Simulation summary

At the PBE+D3(BJ) level, Al3InGa2Se4S2 (space group Cm) shows a V/N of 24.3 Å^3/atom.
At the mBJ level, Mg2GeSiO6 (space group R3) shows a calculated largest Eg near the Fermi energy of 6.585 eV and a calculated energy separation between the highest filled and lowest empty states of 6.585 eV.
At the PBE+D4 level, an atomically thin sheet of diindium tritelluride (space group R-3m) (2-layer slab) shows a near-Fermi-level density of states (DOS, window half-width ≈ 0.2 eV) of 0.370 states/eV per atom.
At the DFT (PBEsol) level, Si substituting for Al (site 2 of 3) in Al2O3 (space group R-3) (1 in 16) shows a total magnetic moment per cell of 0.926 Bohr magnetons and a maximum spin magnetic moment on a single atom of 0.620 Bohr magnetons.
At the r2SCAN meta-GGA level, the (110) surface of B1 muriate of potash (t_film = 20.3 Å) shows a γ_surf of 0.30 J/m^2. In the lab, KCl (Fm-3m) shows a surface energy of 0.11 J/m² (298 K).
According to r2SCAN meta-GGA, Sn2GeSiO8 (space group C2/m) has a calculated E_gap of 2.27 eV.
At the vdW-DF level, a neutral missing Si atom (site 1 of 5) in SnSi5C6 (space group P3m1) (36-atom supercell, elemental reference states) (remark: doubtful: it includes the strain energy of another functional's geometry) shows an E_f of 6.78 eV.
According to MACE-MPA-0 (machine-learned potential), YbZrSi2 (space group Amm2) has a G_Hill of 60.30 GPa, an aggregate Young's modulus Y (VRH) of 148.1 GPa, a Poisson's ratio (Hill) of 0.228, a longitudinal wave velocity of the polycrystalline aggregate of 5.023 km/s, a transverse acoustic velocity vT in polycrystalline form of 2.981 km/s and a Debye temperature ΘD from the average sound velocity of 364.5 K.
At the rVV10 level, a neutral missing Se atom (next to 1 Mo and 2 W) in WMoSe4 (space group Pmma) (24-atom supercell, elemental reference states) shows an E_f of 2.92 eV.
At the SCAN level, a neutral missing Si atom (site 2 of 3) in Ge3Si3N8 (space group Pm) (28-atom supercell, elemental reference states) (remark: doubtful: it includes the strain energy of another functional's geometry) shows an E_f of 11.47 eV.
According to DFT (PBEsol), Mg-site Al (site 2 of 3) in Mg6ZnS7 (space group R-3m) (Al doping level: 16.7%) has a unit-cell parameter a of 3.646 Å, a c-axis length of 62.26 Å, an average bond length at the dopant site (6 nearest neighbors) of 2.502 Å and a volume change per atom of -0.396 %.
According to HSE06@PBE, the (100) surface of InGa2PAs2 (space group Imm2) (t_film = 8.1 Å) has a calculated E_gap of 1.82 eV.